Within r²SCAN, Hf6Zn4InPb (I4/mmm) (+3% biaxial strain in the (001) plane, other dimensions held) is found to have a mean distance to the nearest neighbour of 2.931 Å, a shortest distance from Pb to its first shell of neighbours of 3.176 Å and a longest distance from Pb to its first shell of neighbours of 3.290 Å.
TiAgGa (P63/mmc) (+1.5% biaxial strain in the (0001) plane, other dimensions held) was studied in r²SCAN, where its mean distance to the nearest neighbour equals 2.691 Å, its shortest distance from Ag to its first shell of neighbours equals 2.593 Å and its longest distance from Ag to its first shell of neighbours equals 2.967 Å.